Calculated properties

C36 NbCo2 (space group No. 194), +2.4% uniaxial strain along [1-100], other dimensions held / DFT (r2SCAN) / density of states within about 0.4 eV of the Fermi level: 1.464 states/eV per atom / energy relative to the unstrained cell: 8.573 meV/atom / uniaxial stress, positive in tension: 9.368 GPa